Calculated properties

Q: What does DFT (PBEsol) give for CaNbO3 (Pnma)?
A: The E_form is -2.90 eV per atom.

Task: estimate the HSE06 hybrid DFT result for TlAuS2 (P4/mbm).
Answer: E_form -0.18 eV per atom

Q: What does HSE06 hybrid DFT give for CaSc7V7O28(SO4) (Cm, No. 8)?
A: The E_form is -2.90 eV per atom.

Task: estimate the r2SCAN+rVV10 result for ScO(OH) (I4/m, No. 87).
Answer: E_form -2.80 eV per atom
In the lab, ScO(OH) (orthorhombic) shows a formation enthalpy of -2.8328 eV/atom (298 K).